Compound; Symmetry; Theory; Result
FeWB4; P-6m2; r²SCAN; resistivity times mean free path along worst axis 56.8 ×10⁻¹⁶ Ω m²
BaKPSe4; Pnma; r²SCAN+rVV10; "electron mass (along b) 0.44 m_e; electron mass (along c) 0.73 m_e; electron mass (along a) 1.2 m_e"
V3SbO9; Cc; r²SCAN; electron effective mass 2.00 electron masses
C8H20N2O10; P21/c; r²SCAN+rVV10 shifted to the HSE06 gap; "refractive index at long wavelengths 1.55; electronic permittivity 2.40; refractive index at 589 nm 1.56; birefringence at long wavelengths 0.054; birefringence at 589 nm 0.055; Abbe number 64"
Mo2O2(PO4)(P2O7); P21/c; r²SCAN+U; "other spins edge below the valence band top 1.50 eV; other spins edge above the conduction band bottom 0.03 eV"
BiAgSrTe3; P21/m; r²SCAN+rVV10; "electron mass (along b) 0.12 m_e; electron mass (at 3° from a) 0.38 m_e; electron mass (at 3° from the normal to the ab plane) 4.7 m_e"
rubidium iron molybdate (RbFeMo2O8); P-3; r²SCAN+U; "electrons per atom (filled shells, O 2p) 4.8; band centre from the valence band top (filled shells, O 2p) -1.87 eV"
K2MgMo2O8·2H2O; P-1; r²SCAN; "quadrupole coupling size (Mg) 1.78 MHz; highest NQR line (Mg) 0.495 MHz; field gradient Vzz (Mo) 2.44 ×10²¹ V/m²; field gradient's asymmetry (Mo) 0.36; quadrupole coupling size (Mo) 1.30 MHz; highest NQR line (Mo) 0.380 MHz"
Ga9Ni2Ca3; Immm; r²SCAN; resistivity times mean free path along worst axis 24.0 ×10⁻¹⁶ Ω m²
Co2BaF6; P-31m; r²SCAN+U; "bulk over shear modulus 3.28; longitudinal sound speed 4.73 km/s; transverse sound speed 2.20 km/s; mean sound speed 2.48 km/s; Debye temperature 295 K; minimum lattice thermal conductivity 0.81 W/(m K)"
TiCoKS3; P21/m; HSE; calculated least direct gap 1.00 eV
Sn4Au6Ba; P-6; r²SCAN; "field gradient Vzz (Ba) -4.28 ×10²¹ V/m²; field gradient's asymmetry (Ba) 0.00; quadrupole coupling size (Ba) 24.4 MHz; highest NQR line (Ba) 12.2 MHz"
A15 IrTi3; Pm-3n; r²SCAN; "reflectance (450 nm) 54 %; reflectance (550 nm) 64 %; reflectance (633 nm) 65 %; reflectance (650 nm) 65 %"
CuPd6La2; C2/m; r²SCAN; "electrons per atom (filled shells, Cu 3d) 9.7; band centre from the Fermi level (filled shells, Cu 3d) -2.42 eV"
Nb2CuTe4; C2/m; r²SCAN; "states at the Fermi level per eV per atom of its element (Cu 3d) 0.18; states at the Fermi level per eV per atom of its element (Nb 4d) 0.94; states at the Fermi level per eV per atom of its element (Te 5s) 0.017; states at the Fermi level per eV per atom of its element (Te 5p) 0.29"
GaZnMg6Ba2; R-3m; r²SCAN; "states at the Fermi level per eV per atom of its element (Ba 5d) 0.63; states at the Fermi level per eV per atom of its element (Zn 3d) 0.004; states at the Fermi level per eV per atom of its element (Ga 4s) 0.024; states at the Fermi level per eV per atom of its element (Ga 4p) 0.34"